NdRe2B2 (Fddd, #70) | PBE (remark: 4f levels left out) | calculated E_gap: 0.00 eV
MgRhF6 (R-3, #148) | HSE06 | calculated E_gap: 2.19 eV
NiMo2O7 (R-3, #148) | r2SCAN+U | calculated E_gap: 3.60 eV
LiMnGaAs2 (P-4m2, #115) | r²SCAN | calculated E_gap: 1.14 eV
ordered TiSe0.5S1.5 (P-3m1, #164) | HSE06 | calculated E_gap: 0.26 eV
(NH4)2B4O7·H2O (Fdd2) | an optimally tuned hybrid | calculated E_gap: 8.61 eV
LuHfNbO6 (P-1) | HSE06 | calculated E_gap: 4.94 eV
Rh2TaSbO8 (Imm2, #44) | r²SCAN | calculated E_gap: 0.35 eV